Computed values

* dissociation of adsorbed CH₂CCH₂ into adsorbed CH₂CCH and H on the Al/Ir-terminated IrAl(110) surface: harmonic transition-state theory on RPBE//rev-vdW-DF2 log₁₀ of the forward rate constant kf (s⁻¹) at 200 °C 8.4, log₁₀ of the forward rate constant kf (s⁻¹) at 300 °C 9.2, log₁₀ of the forward rate constant kf (s⁻¹) at 400 °C 9.8, log10 of the reverse rate coefficient in s⁻¹ per surface site at 300 °C, for unit coverages of the reacting species 1.5, log10 γ at 300 °C, γ = reaction probability per gas-surface collision -2.0
* conversion of N₂H₄* and Cl* to NH₂NH* and HCl* on the mixed Mo–N termination of β-Mo₂N(001): harmonic transition-state theory on r²SCAN+rVV10//rev-vdW-DF2 (remark: the same calculation in rev-vdW-DF2 missed its lab check on barriers; a lower minimum lies just before the saddle; no saddle, and the path may rise further) log10 of the forward rate coefficient in s⁻¹ per surface site at 200 °C, for unit coverages of the reactants -1.6, log10 of the forward rate coefficient in s⁻¹ per surface site at 300 °C, for unit coverages of the reactants 1.2, log10 of the forward rate coefficient in s⁻¹ per surface site at 400 °C, for unit coverages of the reactants 3.1
* gaseous OsS2, name: osmium disulfide: ωB97M-V without VV10//ωB97X-D3(BJ) dipole moment μ 1.08 D
* isolated neutral Co–I diatomic system, lowest electronic state found, classical scattering by the repulsive part of the potential, by centre-of-mass energy: scalar-relativistic PBE0 (remark: not checked against measurements) σMT(E = 100 eV) 4.39 Å², σMT(E = 300 eV) 2.79 Å², σMT(E = 1000 eV) 1.52 Å², σMT(E = 3000 eV) 0.804 Å²
* Nb at the Σ5 (001) twist grain boundary in bcc Mo, one solute atom per 0.99 nm²: GGA-PBEsol (remark: only its sign in r2SCAN was checked against measurements) Rice-Wang change in work of separation per solute atom, solute at its most stable site on either fracture surface (negative if embrittling) -0.06 eV
* amorphous SiO₂ with 4.1 OH groups/nm², C atom (in a molecule with no bond to the surface; bonded to H, N and 2 C; one of 2 alike) of intact adsorbed SiH3(NiPr2), coverage 0.69 per nm²: PBEsol ΔSCF on r²SCAN+rVV10 geometries (remark: its lab check passed, but had no case like this; one small patch, and a learned potential made the glass; the surface is metastable, as it has a lower form; at best metastable, as a reacted form is lower) binding energy Eb of the carbon 1s level with respect to the vacuum level of the surface without adsorbates (calibrated to one measured line) 291.52 eV
* asymmetric Σ9 [11̄0] (111)//(1̄1̄5) tilt boundary in face-centered cubic rhodium: r²SCAN minimum Rh-Rh distance 2.49 Å
* hcp Ru(0001) / 4 atomic planes of CsCl-type RuAl(110) / hcp Ru(0001) junction, listed from the bottom up, matched at 15:8:15 surface cells, strained by up to 2.6%, close-packed rows parallel: r²SCAN + Landauer transport (remark: this method missed its lab check on sharp joins of pure metals; an idealized interface) ASR (area-specific resistance) 2.17 fΩ m², mean electron reflection probability 78.4 %, conductance per area from the Landauer formula 0.3607 ×10¹⁵ S/m²
* gaseous CH2CHCHCO, 10 Pa in 100 Pa of N2: unimolecular rate theory on ωB97M-V//PBE0-D3(BJ) (remark: this method missed its lab check on main-group rates; faster routes may be missing; the fastest channel needs a change of spin, so may be far slower; a species has a lower, rearranged form) log10(k_max / s⁻¹) for total one-step unimolecular decomposition at 100 °C, with k_max an upper bound -20.2, log10(k_max / s⁻¹) for total one-step unimolecular decomposition at 200 °C, with k_max an upper bound -12.3, log10(k_max / s⁻¹) for total one-step unimolecular decomposition at 300 °C, with k_max an upper bound -7.4, log10(k_max / s⁻¹) for total one-step unimolecular decomposition at 400 °C, with k_max an upper bound -4.0, temperature where the upper bound to the summed rate of one-step unimolecular decomposition pathways equals 0.01 s⁻¹ 485 °C
* Sr-site-substituted SrTiO₃ in the perovskite structure (1 Ba per 4 f.u.), (001) film at -1% biaxial strain, space group P4mm: r²SCAN+rVV10 (remark: not checked against measurements; for one orientation of the dopants) mean bond distance around Ba 2.786 Å, d_min of Ba bonds 2.748 Å, ECoN(Ba) 11.9, maximum displacement of barium atoms from their ideal sites 0.06 Å, mean bond distance around Sr 2.754 Å, d_min of Sr bonds 2.686 Å
* monoclinic tungsten oxide WO₃ in P2₁/c, magnesium-on-tungsten substitution: DD-RSH-CAM (remark: the carriers may be the host's own; a charge may not be stable) (+1/+2) level relative to the valence band maximum 0.38 eV, (+1/+2) level's depth below the conduction band minimum 3.49 eV
* gas-phase dissociation CuCl(CNMe)⁺ → CuCl + CNMe⁺, CNMe: methyl isocyanide: ωB97M-V//ωB97X-D3(BJ) (remark: not checked against measurements; unsure, as CCSD(T) disagrees; the double hybrid and the other functionals disagree) reaction energy for dissociation at 0 K 4.58 eV
* perovskite CaTiO3 with 1 Y for Ti and 1 Ta for Ti in 8 formula units, lowest arrangement found, stress-free, space group P1: r²SCAN+rVV10 (remark: not checked against measurements) mean bond distance around Ca 2.447 Å, d_min of Ca bonds 2.272 Å, ECoN(Ca) 7.1, maximum displacement of calcium atoms from their ideal sites 0.34 Å, mean bond distance around Ti 1.949 Å, d_min of Ti bonds 1.824 Å
* slab model of the antipolar orthorhombic Pbca Hf₀.₅Zr₀.₅O₂ (100) surface (free-standing, 6 cation layers), indexed on a 10.0 × 5.2 × 5.1 Å cell, Hf and Zr in alternate planes, in-plane lattice relaxed, with areas as cut, bare: r²SCAN+rVV10 (remark: not checked against measurements) effective coordination number in cation layer 1 from the surface, averaged over both faces 5.4, effective coordination number in cation layer 2 from the surface, averaged over both faces 6.8, effective coordination number in cation layer 3 from the surface, averaged over both faces 6.9
* gaseous MoCp(NH2)⁺, quartet, cation of: amido(cyclopentadienyl)molybdenum: PBE0-D3(BJ)//ωB97X-D3(BJ) (remark: the doublet is spin-contaminated, so the true gap may differ much) doublet–quartet electronic energy gap (ED − EQ) 0.48 eV
* tetragonal TiAl intermetallic in P4/mmm, 1/2[11̄0](111) slip: PBEsol on r²SCAN geometries (remark: not checked against measurements) unstable stacking fault energy γ_usf with in-plane relaxation also allowed 519 mJ/m²
* isolated neutral Al–Pb diatomic system, lowest electronic state found, head-on collision, by centre-of-mass energy: scalar-relativistic MP2 (remark: not checked against measurements) minimum approach distance at an energy of 300 eV 0.828 Å
* tetragonal Y₃Au₂ intermetallic in P4/mbm, r2SCAN structure: r²SCAN ballistic conductance per unit area across the (001) plane 0.344 ×10¹⁵ S/m², ballistic conductance per unit area across the (100) plane 0.296 ×10¹⁵ S/m², ballistic conductance per unit area across the (110) plane 0.279 ×10¹⁵ S/m², ballistic conductance per unit area across the (101) plane 0.344 ×10¹⁵ S/m², ballistic conductance per unit area across the (111) plane 0.338 ×10¹⁵ S/m²
* NH3 adsorbed on GaAs(100)-(2×2), ending in As dimers with one H each, coverage 0.78 per nm², intact: r²SCAN+rVV10 smallest interatomic distance between non-bonded adsorbate H and surface As atoms 2.96 Å, largest N-H bond length change, adsorbed minus free molecule 0.003 Å
* electron-impact production of Br⁺ from gaseous PdBr with neutral Pd and 2 free electrons in the final state: B2GP-PLYP-D3(BJ)//ωB97X-D3(BJ) (remark: not checked against measurements; includes a large, rough spin-orbit shift) 0 K thermochemical threshold energy 14.00 eV
* 3-atom Ni cluster on Si(100)-(2×1):H with one H on each dimer atom, lowest form found, including any reaction with the surface: r²SCAN+rVV10 (remark: an atom lies within the surface; it reacts with the surface, and a lower structure may well be missing) shortest Ni-Ni bond length in the cluster 2.47 Å, d_min(H_surf) 1.67 Å, net Hirshfeld spin moment of the cluster 0.0 μB, E_adh, frozen free-cluster reference (positive = bound) 9.03 eV
* interstitial Cu atom in hydrogenated amorphous carbon (a-C:H) containing 36 at.% H, charge 0, mean over cells: r²SCAN (remark: the glass is a bond-switching model) Bader charge on the copper (Cu) atom before migration 0.49 e, N↑ − N↓ in the initial state of migration 1 μB, nearest-neighbour distance of Cu in the initial state of migration 2.00 Å, strain energy of the glass in the initial state of migration 0.05 eV
* an isolated pair of neutral Cu and Ba atoms, lowest electronic state found, positive if the Ba end is positive: scalar-relativistic r²SCAN μ(R = 0.7 Å) 3.33 D, μ(R = 0.8 Å) 2.49 D, μ(R = 0.9 Å) 2.99 D, μ(R = 1 Å) 4.15 D, μ(R = 1.1 Å) 5.15 D, μ(R = 1.2 Å) 5.83 D
* amorphous In-Zn oxide (In:Zn = 1:1), Zn atom (neighbours O at 1.96, 1.98, 1.98 and 2.04 Å; H at 1.71 Å; nearest metal Zn at 2.71 Å; 1.71 Å from the defect) at interstitial H (charge 0; as H on metal; nearest metals Zn at 1.7 Å, In at 2.1 Å, Zn at 2.4 Å, Zn at 2.9 Å and In at 3.0 Å): HSE06 on r²SCAN geometries (remark: a learned potential made the glass; the structure isn't a minimum in HSE06; this form is never the stable one in HSE06) s contribution to the local spin moment in the PAW sphere -0.013 electrons, p spin population ρp inside the atom's PAW sphere -0.004 electrons, local d spin magnetization in the PAW sphere 0.076 electrons
* amorphous InGaZnO4, In atom (bonded to 5 O; 3.89 Å from the defect) at an O vacancy holding one H (charge +1; as H on metal; the missing O was bonded to 1 In, 1 Ga and 1 Zn; nearest metals Zn at 1.9 Å, Ga at 2.0 Å, In at 2.2 Å, Ga at 2.6 Å and Ga at 2.9 Å): r²SCAN (remark: not checked against measurements; a learned potential made the glass; without the cell's charged background, about 0.2 eV higher per unit of positive charge; with the core hole its sign may differ) initial-state In 1s core-level binding energy shift relative to the In average in the defect-free film -0.23 eV, initial-state contribution to the In 1s binding energy shift, referenced to the same atom with no defect present 0.00 eV
* cation-codoped polar orthorhombic HfO₂ containing Al (6.25% of cation sites) and Ta (6.25% of cation sites), (001) film at -2% biaxial strain, one quasi-random Hf28Al2Ta2O64 cell, single domain, axis 1 the long one and 3 along the polarization as counted from fluorite: r²SCAN (remark: not checked against measurements) second-order elastic constant C44 98 GPa, second-order elastic constant C55 97 GPa, second-order elastic constant C66 136 GPa
* monoclinic HfO₂ in P2₁/c, tungsten-on-hafnium substitution, charge -1, spin 3/2, about C1 symmetry, nucleus: O with 3 Hf at 2.12 to 2.26 Å and 1 W at 2.22 Å, 2.22 Å from the atom with the most spin: HSE ¹⁷O principal hyperfine coupling constant (smallest in magnitude) 0.12 MHz, oxygen-17 hyperfine interaction tensor eigenvalue with the middle absolute value -4.02 MHz, principal component of A(¹⁷O) with the largest absolute value -4.89 MHz, core contribution to the ¹⁷O Fermi contact term 1.13 MHz
* Al(hfac) adsorbed on Al-terminated θ-CuAl2(001), hfac: hexafluoroacetylacetonate: rev-vdW-DF2 (remark: this method missed its lab check) formation energy referenced to solid Al and gas-phase H₂O, CH₄, HF and H₂ 6.97 eV
* clean Cu(111) surface, reaction CHO2* → H* + CO2 at a full inhibitor layer of HCOOH (bound by HCOOH → CHO2* + ½ H2; 6.7 per nm²), 1.48 nm² cell: optB88-vdW//r²SCAN+rVV10 (remark: r2SCAN+rVV10 missed its lab check on layers' densities and losses; other bonds change too) reaction energy with products adsorbed 0.03 eV, reaction energy after desorption of the gaseous product 0.49 eV, E_des of the gaseous product 0.46 eV
* C54 TiSi₂(001) homojunction with 3.4 C at./nm² at the interface, listed from the bottom up, close-packed rows parallel, with a the shortest axis and c the longest: r²SCAN (remark: this method missed its lab check; an idealized interface) interface-stack work of separation, weakest plane 2.85 J m-2
* MgO (halite structure), (111) film at +1% biaxial strain, space group R-3m, pseudocubic axes a ≤ b ≤ c: LDA (remark: not checked against measurements) a-axis lattice constant 4.184 Å, unit cell parameter b 4.184 Å, c lattice parameter 4.184 Å, volume per formula unit 18.31 Å3, maximum angular distortion of the unit cell from 90° 0.5 °
* HfO₂:Mg (Pca2₁, 3.12% cation-site substitution, 1.56% of O sites vacant for charge balance), clamped to the polar phase's (111) plane at -1% biaxial strain, in its own lowest orientation, one quasi-random Hf31MgO63 cell: LDA (remark: not checked against measurements) ΔE relative to the polar Pca2_1 film 0.0 meV per formula unit